DFT results

MoAlO4 [Cmmm] by HSE06 -> elastic Debye temperature 830.2 K
MgYCo4 [F-43m] by HSE06 (remark: doubtful) -> volume 15.5 Å³ per atom
GaBAs2 [R3m], pressure: 5 GPa by PBEsol -> lowest optical phonon at the zone centre (negative if imaginary) 76.00 cm⁻¹
Li2MnSnSe4 [I-4], +3% (001) biaxial strain, out-of-plane dimension fixed by HSE06 -> computed band gap 2.54 eV [observed: unstrained Li2MnSnSe4 (orthorhombic): band gap 2.03 eV]
Sc2PdCu [P4/mmm] by PET-OMAD-S (machine-learned potential) -> shear modulus (Hill average) 41.34 GPa, Young's modulus (Hill average) 109.1 GPa, elastic constant C11 138.2 GPa, elastic constant C12 81.58 GPa, elastic constant C13 81.92 GPa, elastic constant C33 140.8 GPa
ordered Mg0.25Hg0.75S0.25Se0.5Te0.25 [Cm], (100) plane strained biaxially by +1.2% by r²SCAN -> lowest optical phonon at the zone centre (negative if imaginary) 21.18 cm⁻¹
InB3N4 [P-43m], +2% (111) biaxial strain, out-of-plane dimension fixed by r²SCAN -> mean distance to the nearest neighbour 1.705 Å, shortest distance from In to its first shell of neighbours 1.989 Å, longest distance from In to its first shell of neighbours 1.992 Å
NaAg2GaCl6 [R3] by r2SCAN+SOC -> volume 22.8 Å³ per atom